First-principles data

Pb2CaBr6, neutral vacant Br site (next to 1 Ca and 2 Pb) in a sheet, supercell of 27 atoms
functional: HSE06
remark: doubtful
EA: 4.2 eV

rhombohedral Zn3Mg2STe4 (R3m, rhombohedral)
functional: r²SCAN
directionally averaged hole effective mass (harmonic mean): 0.320 m_0

orthorhombic Mo13Ti3 (Amm2, orthorhombic), vanadium-on-Mo substitution (site 6 of 7), substitution level 1/26
functional: vdW-DF3-opt2
D(E) averaged from about 0.4 eV below to about 0.4 eV above EF: 0.662 states/eV per atom

UIr2 (Fd-3m), Zr substituting for U, 1 in 8
functional: PBEsol
remark: doubtful
total magnetic moment per cell: 7.385 Bohr magnetons

akimotoite (MgSiO3), Sb-on-Si substitution, substitution level 1/8
functional: PBEsol
total magnetic moment per cell: 1 Bohr magnetons
highest spin magnetic moment among all atomic sites: 0.140 Bohr magnetons

KFeAgF6 (C2), (100) surface, 11.8 Å film
functional: HSE12
highest spin magnetic moment among all atomic sites: 4.374 Bohr magnetons

rhombohedral Ag2PdMg4 (R-3m, rhombohedral), Pt-on-Ag substitution, substitution level 1/8
functional: mBEEF
remark: doubtful: it includes the strain energy of another functional's geometry
substitution energy E_sub: -1.5 eV

orthorhombic Ni3Co4Ru (Pmmm, orthorhombic), neutral Co antisite on the Ru site, supercell of 32 atoms
functional: r²SCAN
D(E) averaged from about 0.4 eV below to about 0.4 eV above EF: 0.879 states/eV per atom
spin polarisation near the Fermi level: -58.91 %
total magnetic moment per cell: 45.79 Bohr magnetons
highest spin magnetic moment among all atomic sites: 2.046 Bohr magnetons

hexagonal Bi2Sn3PdSr3 (P-62m, hexagonal), (10-10) slab, 21.2 Å thin film
functional: PBEsol
D(E) averaged from about 0.2 eV below to about 0.2 eV above EF: 0.420 states/eV per atom

C15 Ni2Gd, Lu-on-Gd substitution, substitution level 1/8
functional: HSE06
substitution energy E_sub: -0.3 eV

Ca3Al3Si2NbO14 (P321), Pb substituting for Al, 1 in 6
functional: RS-DDH
calculated largest spacing between adjacent energy levels near the Fermi level: 2.349 eV
calculated HOMO-LUMO energy gap ΔEHL: 2.318 eV
total magnetic moment per cell: 1 Bohr magnetons
highest spin magnetic moment among all atomic sites: 0.204 Bohr magnetons

Hf3ZrPd2 (P4mm), neutral Zr-on-Hf antisite (next to 9 Hf and 5 Pd), 24-atom cell, from the pure elements
functional: vdW-DF3-opt2
formation enthalpy: 0.0 eV

orthorhombic NiBa4 (Fdd2, orthorhombic)
functional: r²SCAN
D(E) averaged from about 0.4 eV below to about 0.4 eV above EF: 0.938 states/eV per atom

trigonal InZnCsCl6 (P312, trigonal), (11-20) slab, 6.5 Å thin film
functional: HSEsol
calculated Eg (direct): 4.972 eV

tetragonal GaAg8 (I4/mmm, tetragonal), neutral Ga antisite on the Ag site (next to 10 Ag and 2 Ga), 27-site supercell, μ_Ga at the Ga-rich limit
functional: PET-MAD-S 1.6 (machine-learned potential)
formation enthalpy: 0.1 eV

trigonal TaHf3Se8 (P-3m1, trigonal), neutral interstitial O atom, supercell of 36 atoms
functional: r2SCAN+D3(BJ)
D(E) averaged from about 0.4 eV below to about 0.4 eV above EF: 0.215 states/eV per atom